When the reaction 2 Rh(Me-amd)(CO)2(g) + 9 AlH3(N(CH3)3)(g) → Rh2Al9(s) + 2 CH3NC(CH3)NCH2(g) + 9 N(CH3)3(g) + 4 CO(g) + 29/2 H2(g) (Me-amd: N,N'-dimethylacetamidinate) is calculated with rev-vdW-DF2 (remark: this method missed its lab check, putting depositions too far uphill), the ΔE_elec of reaction is -0.36 eV, the Gibbs reaction energy at 200 °C, all gases at 1 bar each is -12.27 eV, the Gibbs reaction energy at 300 °C, all gases at 1 bar each is -14.52 eV and the Gibbs reaction energy at 400 °C, all gases at 1 bar each is -16.78 eV.
When the (V_Ga + Fe_Ga) complex in wurtzite GaN (space group P6₃mc) (charge -2, spin 3, about C1 symmetry, nucleus: Ga with 4 N at 1.90 to 1.96 Å, 3.17 Å from the atom with the most spin) is calculated with hybrid DFT (HSE06) (remark: the isotropic part lacks core polarization), the gallium-69 hyperfine parameter along the principal axis of weakest coupling is -7.59 MHz, the intermediate-magnitude principal value of the ⁶⁹Ga hyperfine tensor is -10.4 MHz and the gallium-69 hyperfine parameter along the principal axis of strongest coupling is -11.4 MHz.